According to rev-vdW-DF2, a sheet of BN (space group Fmm2) (2 layers) has an EA of 1.83 eV. In the lab, BN (cubic, F-43m) shows an electron affinity of -0.3 eV.
According to DFT-PBE, the (1 0 0) surface plane of SiO2 (space group I41/amd) (3.5 Å film) has an EA of 3.18 eV. Experimentally, SiO2 (phase not stated) has an electron affinity of 0.9 eV.
At the revPBE+D3 level, the (0 1 0) surface plane of ordered Ga0.5Al0.5N (space group Cm) (7.9 Å film) shows an EA of 3.29 eV.
According to PBE+D4, a two-dimensional structure of GaTe has an EA of 3.87 eV.
According to hybrid DFT (HSE06), a sheet of ZrS2 has an EA of 5.04 eV.
At the DFT (LDA) level, a (11-20) film of KYF4 (about 8 Å thick (on the ordered crystal's own axes), with Cs for the outermost K) shows an EA of 1.39 eV.
According to DFT-PBEsol, the (0 0 1) surface plane of GaAlS3 (space group C2/m) (13.5 Å film) has an EA of 5.24 eV.
At the DFT (r2SCAN) level, the (11-20) surface plane of ordered In0.2Ga0.8As (space group R3m) (4.1 Å film) shows an EA of 3.60 eV.
According to r²SCAN+rVV10, a two-dimensional structure of ordered GaSe0.5S0.5 (space group C2/m) (1 layer) has an EA of 3.54 eV.
According to PBE+rVV10L, a sheet of 3R-MoS2 (space group R3m) (1 layer) has an EA of 4.21 eV. When MoS2 (P63/mmc) is measured, the electron affinity is 4 eV.
According to DFT-PBE, a two-dimensional structure of ReAg2Cl6 (space group R-3) (2 layers) has an EA of 5.34 eV.
At the optB88-vdW level, a sheet of BiInSe2Te (space group R3m) (3 layers) (remark: doubtful) shows an EA of 5.09 eV.